orthorhombic PbMgS2 (Pmmn) was studied in MACE-MPA-0 (machine-learned potential), where its volume equals 22.6 Å³/atom.